Q: What does r2SCAN ΔSCF on r2SCAN+rVV10 geometries give for a C atom (bonded to H and 2 C; one of 5 alike) of intact adsorbed benzaldehyde on dried amorphous SiO2, with strained, exposed Si and 1.4 free OH per nm² (coverage 0.69 per nm²) (remark: its lab check passed, but had no case like this; one small patch, and a learned potential made the glass; the surface is metastable, as it has a lower form; at best metastable, as a reacted form is lower; less sure, as electrons probably drifted into a level that the hole pulls down)?
A: The C 1s core ionization energy (relative to the vacuum level of the surface with no adsorbate, calibrated using one experimental peak) is 291.23 eV.